DFT results

rVV10 gives Hf$_{2}$VSe$_{4}$Te$_{2}$ (space group P3m1) (same cell size and shape as Hf$_{2}$SnSe$_{4}$Te$_{2}$) an average distance from each atom to its closest neighbor of 2.723 Å and a mean V-site bond distance (CN = 6) of 2.708 Å.